crystal  space group  theory  remark  mean electron mass [m_e]
LuTaS4  #13  HSE03  -  1.13
CsRbOsO4  #82  HISS+SOC  doubtful  3.16
TaNbCo2Si2  #115  TASK  -  0.25
CdTiN2  #166  DFT (r2SCAN)  -  1.15
CdPb2Se3  #164  DFT-PBEsol  -  0.22
Al3As2Sb  #119  mTASK  doubtful  0.34
CaSn2Te3  P-3m1  DFT-PBEsol  -  0.15
GaAl3As3Sb  #8  r2SCAN+rVV10  -  0.29
BeZnCd4S6  #8  DFT-PBEsol  -  0.17
CsBaCl3  #127  BEEF-vdW  -  0.47
KSnClI2  #11  r2SCAN+rVV10  -  0.61
Mg2SnHg3Se3Te3  #8  DFT (r2SCAN)  -  0.11